Compound  Space group  Functional  Calculated smallest direct gap [eV]
SrCaZrTiO6  P-42c  DFT (PBEsol)  2.886